Computed values

r²SCAN gives amorphous Ge18Te52S30 (remark: a learned potential made the glass) a dielectric constant κ (static) of 17.4. r²SCAN gives amorphous La0.74Zr0.26O1.63 (remark: a learned potential made the glass) a dielectric constant κ (static) of 26.7. r²SCAN predicts that amorphous BSiOxNy (B:Si = 50:50, O:N = 95:5) (remark: a learned potential made the glass) has a dielectric constant κ (static) of 3.63. r²SCAN gives amorphous Si0.94Ca0.06O1.94 (remark: a learned potential made the glass) a dielectric constant κ (static) of 4.52. r²SCAN predicts that amorphous Zn0.44Ge0.3W0.2Sn0.06O1.76 (remark: a learned potential made the glass) has a dielectric constant κ (static) of 10.6. r²SCAN gives amorphous Ti0.61Pb0.39O1.61 (remark: a learned potential made the glass) a dielectric constant κ (static) of 27.7. r²SCAN gives amorphous La0.5Pb0.39Hf0.11O1.36 (remark: a learned potential made the glass) a dielectric constant κ (static) of 21.0. r²SCAN gives amorphous Hf50La50 oxide (remark: a learned potential made the glass) a dielectric constant κ (static) of 21.7. r²SCAN predicts that amorphous Si–C–N–H (24 at.% Si, 17 at.% C, 11 at.% N and 48 at.% H, density 2.296 g/cm³) (remark: a learned potential made the glass) has a dielectric constant κ (static) of 6.64. r²SCAN gives amorphous Si0.55La0.3Ti0.1B0.05O1.825 (remark: a learned potential made the glass) a dielectric constant κ (static) of 10.5. r²SCAN gives amorphous SiB₄.₃₇₅C₇.₁₂₅ (ρ = 2.946 g/cm³) (remark: a learned potential made the glass) a dielectric constant κ (static) of 16.1. r²SCAN predicts that amorphous B–C–H (45 at.% B, 35 at.% C and 20 at.% H, density 2.203 g/cm³) (remark: a learned potential made the glass) has a dielectric constant κ (static) of 11.9.